Cu2Se [P21/c] | r²SCAN+rVV10 | K$_{0}$ 50 GPa